Calculated properties

| crystal | system | theory | remark | formation energy (against H2(g)) [eV] | change in adsorption energy from the clean surface (positive if weaker) [eV] |
|---|---|---|---|---|---|
| H_ad on the Al-terminated Al₃Ta(110) slab already carrying 17.9 Ta adatoms per nm² | simulation cell of 1.4 nm² in the surface plane | r2SCAN+rVV10//rev-vdW-DF2 | the same calculation in rev-vdW-DF2 missed its lab check on clean surfaces | -1.33 | -1.38 |